Relaxed structures from a DFT study of Si on Ga's site at the Ga core of the perfect 60° dislocation in GaAs (F-43m)

They can include metastable forms and reference structures, such as a clean host or a free molecule. Learned potentials proposed many of the starting structures, and made any amorphous part.

The defect in the dipole's cell (As288Ga287Si, net moment 1 μB), relaxed in r2SCAN:
576
Lattice="18.9511 -19.7375 -0.8986 22.6495 19.7375 0.508 0 0 16.0337" pbc="T T T"
As 24.797 -0.435 -0.206
Ga 27.027 0.453 -0.237
As 23.012 -3.711 0.017
Ga 18.337 -2.88 0.001
Ga 25.314 -2.867 0.021
Ga 23.178 -6.172 0.143
As 16.101 -3.754 0.087
As 20.653 -16.858 0.206
Ga 23.033 -16.024 0.204
As 23.193 -13.557 0.235
As 25.609 -10.272 0.232
Ga 20.929 -9.451 0.222
As 20.873 -6.992 0.164
As 27.958 -6.915 0.209
Ga 16.269 -6.194 0.223
As 30.335 -3.426 0.194
Ga 16.15 -16.025 0.261
As 16.283 -13.576 0.322
Ga 25.557 -12.763 0.252
Ga 18.586 -12.736 0.263
As 18.625 -10.283 0.265
Ga 27.954 -9.435 0.273
Ga 30.3 -5.986 0.276
Ga 14.071 -9.478 0.384
As 14.013 -7.058 0.389
Ga 11.646 -3.02 0.416
As 11.139 -0.645 0.385
As 11.787 -10.284 0.51
Ga 32.87 -2.751 0.492
Ga 9.474 -6.371 0.62
As 7.161 -7.05 0.725
As 9.471 -3.988 0.744
As 40.44 -0.436 0.655
As 33.639 -0.314 0.724
Ga 36.025 0.453 0.68
As 36.493 2.876 0.819
Ga 5.171 -2.857 0.875
Ga 1.21 0.444 1.043
Ga 32.112 3.991 0.977
Ga 34.447 7.051 0.953
As 5.713 -0.441 1.071
Ga 8.139 0.33 1.067
As 8.825 2.743 1.138
As 32.134 6.373 1.063
As 29.86 3.22 1.217
Ga 29.812 10.28 1.165
Ga 11.36 3.45 1.268
As 11.316 6.003 1.252
Ga 13.652 6.923 1.33
Ga 27.549 7.091 1.261
As 13.657 9.446 1.277
As 27.516 9.508 1.269
Ga 16.001 10.271 1.348
As 16.063 12.76 1.349
Ga 25.33 13.591 1.341
Ga 30.353 0.869 1.367
Ga 25.448 3.74 1.418
As 18.404 6.153 1.413
As 25.308 6.187 1.365
Ga 20.711 6.982 1.411
As 20.668 9.445 1.379
Ga 22.973 10.281 1.356
As 23.027 12.739 1.38
Ga 18.424 13.555 1.393
As 18.625 16.02 1.449
As 25.503 16.043 1.417
As 14.447 -0.544 1.548
As 16.253 2.835 1.469
As 23.21 2.862 1.521
Ga 18.555 3.687 1.501
Ga 21.001 16.865 1.461
Ga 16.676 0.386 1.674
As 21.357 -0.441 1.764
As 28.315 -0.325 1.805
Ga 23.611 0.421 1.757
As 19.518 -3.719 2.028
Ga 21.793 -2.882 1.991
As 26.601 -3.647 2.067
Ga 14.933 -2.93 2.073
Ga 28.935 -2.735 2.112
Ga 19.549 -16.018 2.22
Ga 22.045 -12.731 2.24
As 22.095 -10.266 2.229
Ga 24.425 -9.449 2.226
As 17.418 -7.019 2.228
As 24.389 -6.974 2.163
Ga 19.696 -6.174 2.16
Ga 26.715 -6.127 2.188
As 17.214 -16.879 2.255
As 19.714 -13.561 2.26
Ga 15.17 -12.745 2.339
As 29.118 -10.317 2.295
Ga 17.479 -9.466 2.275
As 31.473 -6.887 2.308
As 15.193 -10.307 2.372
Ga 12.871 -6.266 2.412
Ga 33.851 -6.129 2.447
As 12.75 -3.853 2.399
Ga 10.638 -9.521 2.538
As 34.015 -3.643 2.495
As 10.614 -7.123 2.597
Ga 36.457 -2.867 2.56
Si 32.511 0.745 2.561
As 37.015 -0.441 2.684
Ga 39.388 0.423 2.678
Ga 6.074 -6.208 2.755
Ga 8.462 -3.096 2.791
Ga 35.459 3.756 2.837
As 6.16 -3.777 2.854
As 33.139 3.019 2.931
As 35.521 6.185 2.933
As 2.278 -0.415 3.043
As 9.052 -0.729 3.093
Ga 4.656 0.436 3.074
As 5.21 2.864 3.106
Ga 7.657 3.62 3.137
Ga 30.983 7.118 3.091
As 30.964 9.519 3.148
Ga 28.731 3.938 3.24
As 7.762 6.113 3.162
Ga 10.141 6.89 3.236
As 12.67 2.705 3.311
As 28.699 6.341 3.258
Ga 12.486 10.318 3.26
Ga 26.389 10.314 3.289
As 26.423 12.748 3.331
Ga 13.149 0.234 3.43
As 26.581 2.922 3.446
Ga 14.99 3.636 3.429
As 14.879 6.123 3.359
As 21.88 6.161 3.423
Ga 17.207 6.967 3.403
Ga 24.159 7.006 3.373
As 17.179 9.445 3.363
As 24.111 9.457 3.354
Ga 19.509 10.262 3.383
As 19.572 12.729 3.396
Ga 21.902 13.563 3.394
Ga 24.436 16.89 3.439
As 19.766 2.858 3.532
Ga 22.04 3.705 3.507
As 22.1 16.022 3.456
As 17.896 -0.447 3.728
Ga 20.155 0.41 3.726
Ga 27.07 0.515 3.734
As 24.841 -0.42 3.793
As 23.017 -3.704 4.025
Ga 18.335 -2.881 4.01
Ga 25.32 -2.859 4.028
As 16.1 -3.757 4.096
As 20.653 -16.858 4.216
Ga 23.033 -16.024 4.214
As 23.193 -13.557 4.244
As 25.607 -10.273 4.24
Ga 20.928 -9.451 4.23
As 20.875 -6.99 4.172
As 27.954 -6.919 4.215
Ga 16.266 -6.197 4.231
Ga 23.181 -6.168 4.151
As 30.314 -3.435 4.187
Ga 16.125 -16.031 4.265
As 16.273 -13.58 4.33
Ga 25.557 -12.764 4.261
Ga 18.58 -12.739 4.27
As 18.623 -10.284 4.274
Ga 27.953 -9.438 4.28
Ga 30.293 -5.991 4.279
Ga 14.066 -9.486 4.391
As 14.011 -7.064 4.397
Ga 11.646 -3.02 4.425
As 11.14 -0.646 4.394
As 11.782 -10.298 4.516
Ga 32.826 -2.725 4.451
Ga 9.474 -6.37 4.63
As 33.402 -0.257 4.566
Ga 35.886 0.463 4.644
As 7.162 -7.05 4.735
As 40.446 -0.44 4.671
As 9.472 -3.988 4.753
As 36.454 2.872 4.833
Ga 5.172 -2.858 4.884
Ga 32.115 3.933 5.015
Ga 34.44 7.032 4.963
As 5.714 -0.442 5.08
Ga 8.14 0.329 5.076
Ga 1.213 0.444 5.056
As 8.826 2.743 5.147
As 32.133 6.328 5.051
As 29.875 3.122 5.2
Ga 29.813 10.28 5.177
Ga 11.36 3.45 5.277
As 11.316 6.003 5.261
Ga 13.652 6.923 5.339
Ga 27.55 7.096 5.278
As 13.656 9.446 5.285
As 27.516 9.511 5.283
Ga 25.438 3.745 5.446
As 18.405 6.153 5.423
As 25.309 6.191 5.378
Ga 20.711 6.982 5.422
As 20.669 9.444 5.389
Ga 16 10.272 5.358
Ga 22.974 10.28 5.366
As 23.027 12.737 5.39
As 16.063 12.763 5.356
Ga 18.424 13.555 5.401
Ga 25.331 13.588 5.354
As 25.504 16.041 5.428
As 16.254 2.834 5.478
As 23.206 2.861 5.532
Ga 18.557 3.686 5.511
As 18.622 16.019 5.459
Ga 21 16.862 5.469
As 14.447 -0.545 5.558
Ga 16.676 0.385 5.685
As 21.368 -0.439 5.769
As 28.256 -0.364 5.805
Ga 23.626 0.422 5.752
As 19.52 -3.716 6.036
Ga 21.796 -2.88 6
As 26.602 -3.656 6.076
Ga 14.933 -2.931 6.082
Ga 28.946 -2.77 6.136
Ga 30.234 0.907 6.072
Ga 19.537 -16.021 6.224
Ga 22.04 -12.733 6.247
As 22.092 -10.268 6.237
Ga 24.423 -9.452 6.234
As 17.421 -7.014 6.236
As 24.388 -6.976 6.171
Ga 19.699 -6.17 6.169
Ga 26.714 -6.135 6.197
As 17.195 -16.882 6.257
As 19.708 -13.563 6.267
As 29.118 -10.315 6.303
Ga 17.483 -9.459 6.283
As 31.472 -6.88 6.313
Ga 15.18 -12.729 6.351
As 15.198 -10.296 6.381
Ga 12.87 -6.269 6.419
Ga 33.844 -6.099 6.441
As 12.751 -3.856 6.407
Ga 10.638 -9.527 6.545
As 33.995 -3.6 6.472
As 10.614 -7.129 6.604
Ga 36.439 -2.855 6.557
As 36.935 -0.422 6.65
Ga 39.337 0.425 6.66
Ga 32.541 0.739 6.74
Ga 6.074 -6.21 6.765
Ga 8.462 -3.097 6.8
As 6.159 -3.778 6.863
Ga 35.461 3.791 6.865
As 35.538 6.211 6.948
As 33.172 3.079 6.983
As 9.051 -0.73 7.103
As 2.281 -0.415 7.052
Ga 4.658 0.437 7.083
As 5.21 2.864 7.114
Ga 7.658 3.621 7.146
Ga 30.998 7.095 7.092
Ga 28.755 3.916 7.23
As 7.762 6.113 7.171
Ga 10.141 6.892 7.244
As 30.967 9.501 7.15
As 12.669 2.704 7.32
As 28.712 6.32 7.258
Ga 12.487 10.323 7.267
Ga 26.392 10.306 7.307
As 26.424 12.742 7.344
Ga 13.147 0.233 7.439
Ga 14.989 3.636 7.438
As 14.878 6.123 7.367
As 21.882 6.16 7.434
Ga 17.205 6.967 7.412
Ga 24.161 7.007 7.387
As 17.178 9.446 7.371
As 24.111 9.456 7.366
Ga 19.508 10.264 7.391
As 19.57 12.73 7.404
Ga 21.9 13.563 7.402
Ga 24.434 16.891 7.446
As 19.768 2.858 7.543
As 26.595 2.914 7.456
Ga 22.042 3.703 7.523
As 22.098 16.021 7.464
As 17.904 -0.445 7.736
Ga 20.166 0.411 7.734
As 24.822 -0.433 7.807
Ga 27.041 0.498 7.764
As 23.016 -3.707 8.034
Ga 18.337 -2.88 8.019
Ga 25.323 -2.869 8.04
As 16.101 -3.754 8.104
As 20.646 -16.858 8.219
Ga 23.028 -16.024 8.219
As 25.607 -10.273 8.248
Ga 20.928 -9.451 8.239
As 20.874 -6.991 8.181
As 27.957 -6.919 8.225
Ga 16.268 -6.195 8.24
Ga 23.181 -6.17 8.16
As 30.334 -3.433 8.209
Ga 16.122 -16.034 8.278
As 16.275 -13.581 8.34
As 23.191 -13.557 8.251
Ga 25.555 -12.765 8.268
Ga 18.58 -12.739 8.28
As 18.623 -10.284 8.282
Ga 27.953 -9.438 8.289
Ga 30.297 -5.989 8.29
Ga 14.068 -9.482 8.402
As 14.012 -7.06 8.406
Ga 11.646 -3.023 8.432
As 11.14 -0.648 8.403
As 11.784 -10.292 8.527
Ga 32.87 -2.736 8.492
Ga 9.474 -6.375 8.637
As 7.163 -7.06 8.741
As 40.42 -0.433 8.656
As 33.507 -0.317 8.692
Ga 35.914 0.446 8.686
As 9.471 -3.992 8.761
As 36.46 2.868 8.847
Ga 5.172 -2.857 8.892
Ga 32.131 3.96 9.03
Ga 34.441 7.04 8.977
As 5.715 -0.442 9.088
Ga 8.14 0.33 9.084
Ga 1.197 0.445 9.052
As 32.13 6.35 9.078
As 8.826 2.744 9.155
As 29.895 3.113 9.213
Ga 29.816 10.268 9.181
Ga 11.36 3.451 9.285
As 11.316 6.004 9.269
Ga 13.651 6.926 9.346
Ga 27.569 7.06 9.294
As 13.656 9.449 9.293
As 27.524 9.485 9.292
As 18.404 6.154 9.431
As 25.315 6.184 9.388
Ga 20.71 6.983 9.43
As 20.667 9.445 9.397
Ga 15.998 10.282 9.36
Ga 22.971 10.281 9.375
As 23.026 12.738 9.398
As 16.056 12.776 9.353
Ga 18.419 13.563 9.405
Ga 25.329 13.593 9.36
As 25.503 16.044 9.435
As 16.253 2.835 9.486
As 23.219 2.859 9.543
Ga 18.555 3.687 9.52
Ga 25.456 3.739 9.462
As 18.614 16.028 9.456
Ga 20.991 16.867 9.472
As 14.447 -0.545 9.564
Ga 16.676 0.386 9.69
As 21.372 -0.438 9.782
As 28.276 -0.357 9.821
Ga 23.632 0.42 9.777
As 19.521 -3.715 10.045
Ga 21.797 -2.88 10.01
As 26.605 -3.655 10.088
Ga 14.933 -2.93 10.09
Ga 28.95 -2.768 10.146
Ga 30.277 0.892 10.092
Ga 19.541 -16.019 10.233
As 22.094 -10.267 10.245
Ga 24.424 -9.451 10.242
As 17.421 -7.013 10.244
As 24.389 -6.976 10.18
Ga 19.699 -6.17 10.177
Ga 26.716 -6.134 10.206
As 17.205 -16.881 10.267
As 19.712 -13.562 10.276
Ga 22.042 -12.732 10.256
As 29.118 -10.316 10.312
Ga 17.484 -9.458 10.292
As 31.473 -6.884 10.325
Ga 15.181 -12.728 10.36
As 15.2 -10.295 10.39
Ga 12.87 -6.267 10.428
As 12.751 -3.855 10.416
Ga 33.851 -6.12 10.46
As 34.014 -3.636 10.502
Ga 10.638 -9.525 10.555
As 10.613 -7.127 10.614
Ga 36.451 -2.862 10.572
As 36.987 -0.434 10.671
Ga 39.365 0.424 10.676
Ga 6.075 -6.212 10.769
Ga 8.462 -3.097 10.807
Ga 32.584 0.726 10.765
As 6.16 -3.779 10.87
Ga 35.46 3.79 10.874
As 33.172 3.08 11
As 35.54 6.211 10.958
As 9.052 -0.73 11.11
As 2.271 -0.412 11.051
Ga 4.652 0.437 11.086
As 5.207 2.864 11.12
Ga 30.994 7.106 11.113
Ga 7.656 3.621 11.153
As 7.761 6.113 11.178
As 30.965 9.508 11.165
As 12.669 2.705 11.328
Ga 28.794 3.86 11.29
As 28.727 6.28 11.281
Ga 10.14 6.891 11.252
Ga 12.486 10.322 11.276
Ga 26.39 10.312 11.301
As 26.423 12.746 11.345
Ga 13.148 0.234 11.447
Ga 14.989 3.637 11.446
As 14.878 6.125 11.375
As 21.881 6.16 11.439
Ga 17.204 6.972 11.418
Ga 24.161 7.003 11.394
As 17.174 9.453 11.376
As 24.112 9.455 11.371
Ga 19.505 10.267 11.398
As 19.567 12.734 11.408
Ga 21.897 13.567 11.408
As 19.768 2.859 11.549
As 26.608 2.908 11.476
Ga 22.043 3.703 11.528
As 22.094 16.026 11.467
Ga 24.431 16.893 11.452
As 17.899 -0.446 11.742
Ga 20.158 0.411 11.74
As 24.848 -0.428 11.826
Ga 27.08 0.499 11.8
As 23.018 -3.706 12.043
Ga 18.336 -2.88 12.026
As 16.1 -3.755 12.112
Ga 25.325 -2.867 12.051
As 20.652 -16.857 12.228
Ga 23.032 -16.023 12.228
Ga 20.93 -9.45 12.247
As 20.875 -6.99 12.189
As 27.957 -6.918 12.235
Ga 16.267 -6.195 12.248
Ga 23.182 -6.169 12.169
As 30.335 -3.433 12.22
Ga 16.131 -16.032 12.286
As 16.28 -13.579 12.347
As 23.193 -13.557 12.259
Ga 25.557 -12.764 12.277
Ga 18.584 -12.738 12.288
As 18.626 -10.283 12.29
As 25.608 -10.273 12.257
Ga 27.954 -9.437 12.298
Ga 30.298 -5.986 12.299
Ga 14.066 -9.484 12.409
As 14.011 -7.061 12.414
Ga 11.646 -3.02 12.441
As 11.14 -0.645 12.411
As 11.782 -10.296 12.536
Ga 32.874 -2.747 12.501
Ga 9.474 -6.371 12.645
As 40.441 -0.436 12.671
As 33.547 -0.337 12.709
Ga 35.946 0.444 12.69
As 7.162 -7.051 12.75
As 9.472 -3.989 12.769
Ga 5.17 -2.857 12.898
As 36.469 2.869 12.854
Ga 32.109 3.942 13.04
Ga 34.435 7.034 12.984
As 5.71 -0.441 13.093
Ga 8.137 0.329 13.091
Ga 1.209 0.445 13.064
As 32.125 6.337 13.092
As 8.824 2.743 13.163
Ga 29.812 10.278 13.191
As 29.917 3.007 13.287
Ga 11.359 3.451 13.293
As 11.316 6.003 13.278
Ga 27.555 7.086 13.278
As 13.656 9.448 13.302
As 27.517 9.504 13.287
As 18.403 6.155 13.437
As 25.314 6.182 13.393
Ga 13.651 6.925 13.355
Ga 20.71 6.984 13.437
As 20.667 9.446 13.403
Ga 15.999 10.277 13.374
Ga 22.972 10.283 13.38
As 23.025 12.74 13.403
As 16.059 12.768 13.374
Ga 18.422 13.558 13.417
Ga 25.329 13.592 13.366
As 25.501 16.044 13.441
As 16.253 2.835 13.493
As 23.213 2.861 13.548
Ga 18.555 3.688 13.525
Ga 25.455 3.732 13.476
As 18.623 16.022 13.47
Ga 20.999 16.865 13.483
As 14.447 -0.544 13.573
Ga 16.676 0.386 13.699
As 21.363 -0.44 13.783
Ga 23.619 0.421 13.774
As 28.307 -0.348 13.868
Ga 21.794 -2.881 14.016
As 19.519 -3.716 14.052
As 26.605 -3.656 14.098
Ga 14.934 -2.93 14.098
Ga 19.548 -16.019 14.242
As 24.388 -6.977 14.189
Ga 19.699 -6.17 14.185
Ga 26.714 -6.133 14.215
Ga 28.946 -2.755 14.154
As 17.214 -16.88 14.274
As 19.714 -13.561 14.285
Ga 22.044 -12.732 14.265
As 22.094 -10.267 14.254
As 29.119 -10.315 14.321
Ga 17.485 -9.457 14.299
Ga 24.424 -9.451 14.251
As 17.421 -7.013 14.252
As 31.475 -6.881 14.334
Ga 15.187 -12.725 14.365
As 15.201 -10.293 14.398
Ga 12.871 -6.266 14.436
As 12.751 -3.853 14.425
Ga 33.851 -6.116 14.478
As 34.017 -3.624 14.521
Ga 30.286 0.849 14.49
Ga 10.638 -9.521 14.562
As 10.614 -7.124 14.622
Ga 36.461 -2.863 14.583
As 37.008 -0.437 14.68
Ga 39.382 0.423 14.686
Ga 6.073 -6.208 14.779
Ga 8.461 -3.096 14.815
Ga 32.682 0.717 14.77
As 6.158 -3.776 14.878
Ga 35.475 3.797 14.878
As 33.188 3.091 15.003
As 35.546 6.216 14.965
As 9.05 -0.728 15.118
As 2.276 -0.413 15.065
Ga 4.655 0.437 15.098
As 5.209 2.865 15.129
Ga 30.985 7.114 15.113
Ga 7.657 3.621 15.162
Ga 28.763 3.942 15.224
As 7.762 6.113 15.187
As 30.965 9.516 15.172
As 12.669 2.705 15.336
As 28.698 6.342 15.27
Ga 10.141 6.892 15.261
Ga 12.487 10.322 15.286
Ga 26.39 10.31 15.31
As 14.878 6.123 15.383
As 21.881 6.16 15.446
Ga 17.206 6.967 15.427
Ga 24.16 7.008 15.396
As 17.178 9.446 15.386
As 24.11 9.458 15.377
Ga 19.508 10.264 15.407
As 19.57 12.731 15.419
As 26.423 12.746 15.354
Ga 21.9 13.565 15.418
Ga 13.148 0.234 15.455
As 26.614 2.895 15.475
Ga 14.989 3.636 15.454
Ga 22.039 3.703 15.534
As 22.098 16.024 15.479
Ga 24.434 16.892 15.462
As 19.765 2.859 15.556
Ga 20.16 0.412 15.748
As 17.9 -0.445 15.751
